r²SCAN+U gives YVF6 (space group Fm-3m) a DOS effective mass m_d* of the conduction band of 2.9 m0, an effective DOS N_c (T = 300 K) of 1.3e+20 cm^-3, a ΔE to next CB (same spin) of 2.07 eV, an E_CBM(opposite spin) − E_CBM of 1.21 eV, an effective mass of holes of 16 m0 and a hole density-of-states effective mass of 15 m0.